Calculated properties

Task: estimate the r2SCAN+D3(BJ) result for Ba substituting for La in KLaTi2O6 in Imm2 (1 in 4) (remark: doubtful: the moment doesn't fit the electron count, so bands are partly filled on this k-mesh).
Answer: total magnetic moment per cell 0.666 Bohr magnetons and maximum spin magnetic moment on a single atom 0.045 Bohr magnetons

Q: What does WC give for a gold dopant on a palladium site in RuPdP in F-43m, No. 216 (1-in-8 replacement) (remark: doubtful: it includes the strain energy of another functional's geometry)?
A: The substitutional energy is 1.45 eV.

Q: What does HSE06 give for O substituting for N in Fe7InN2 in Fm-3m (1 in 8)?
A: The total magnetic moment per cell is 73.43 Bohr magnetons and the maximum spin magnetic moment on a single atom is 3.165 Bohr magnetons.

Q: What does HSE06 give for monazite EuPO<sub>4</sub>?
A: The maximum spin magnetic moment on a single atom is 5.973 Bohr magnetons.

Task: estimate the r2SCAN result for Li2RaSiS4 in I-42m.
Answer: electron effective mass 0.45 m0

Task: estimate the r2SCAN result for a neutral missing tellurium atom in BaSrTe<sub>2</sub> in R-3m, No. 166 (28 atoms per supercell).
Answer: average outward breathing displacement of the defect's nearest neighbours 0.075 angstrom and maximum displacement of a host atom from its unrelaxed position 0.102 angstrom

Task: estimate the HSE06 result for Bi substituting for Te (site 1 of 5) in MgCd2ZnTe4 in C2 (1 in 16) (remark: doubtful: it includes the strain energy of another functional's geometry).
Answer: substitutional energy 2.52 eV

Q: What does HSE06 give for Mg<sub>6</sub>Sn<sub>5</sub>Bi (001) in Immm, No. 71 (14.5 Å slab)?
A: The calculated band gap is 0.00 eV.

Q: What does r2SCAN give for a neutral Xe interstitial in Y2NiF8 in C2/m (33-atom cell)?
A: The total magnetic moment per cell is 6 Bohr magnetons and the maximum spin magnetic moment on a single atom is 1.752 Bohr magnetons.

Task: estimate the r2SCAN result for an iodine dopant on a selenium site (6-fold site) in a sheet of Bi<sub>2</sub>Se<sub>2</sub>Te (1-in-14 replacement) (remark: doubtful).
Answer: electron work function 4.01 eV

Task: estimate the PBEsol result for ZrPd<sub>2</sub>Au in I4/mmm, No. 139.
Answer: θ<sub>D</sub>^el 322.4 K

Task: estimate the HSE06 result for La<sub>3</sub>Pt<sub>2</sub>NiZn<sub>3</sub> in P-62m, No. 189.
Answer: N(E) within ~0.4 eV of E<sub>F</sub> 0.549 states/eV per atom

Task: estimate the HSE06 result for YZrZn<sub>2</sub> in Fm-3m, No. 225.
Answer: N(E) within ~0.2 eV of E<sub>F</sub> 0.659 states/eV per atom and average v<sub>F</sub> 3.513 10⁵ m/s

Q: What does HSEsol give for the (11-20) surface of Y3Bi2S in P-3m1 (8.4 Å film)?
A: The calculated band gap is 0.00 eV.

Q: What does HSE06 give for Cs4AgBr3 in Cmmm?
A: The calculated band gap is 2.56 eV.

Q: What does r2SCAN-L give for an ultrathin sheet of Hf<sub>4</sub>ZrS<sub>10</sub> in C2/m, No. 12 (number of layers: 2)?
A: The conduction band minimum below the vacuum level is 5.11 eV.